HSE06 (partly with r²SCAN force constants) + T-matrix and Boltzmann transport run on 4H-SiC (P63mc), interstitial Na, 4H polytype, charge +1, no free-carrier scattering, 1e20 defects/cm³, 300 K, relaxation-time approximation (remark: the same calculation in r2SCAN missed its lab check on dopants that give free carriers; the defect's scattering is probably a little low; from a small supercell, whose images affect the defect strongly) finished: 50% accumulation frequency of the lattice thermal conductivity = 3.9 THz, phonon MFP at 50% thermal conductivity accumulation = 1100 nm
PBEsol (partly with r²SCAN force constants) + T-matrix and Boltzmann transport run on cubic diamond (C), point defect Li_i, q = -1, defect density 1×10²⁰ cm⁻³, RTA at 300 K, without phonon-carrier scattering (remark: the same calculation in r2SCAN missed its lab check on dopants that give free carriers; from a small supercell, whose images affect the defect strongly) finished: 50% accumulation frequency of the lattice thermal conductivity = 6.1 THz, phonon MFP at 50% thermal conductivity accumulation = 1400 nm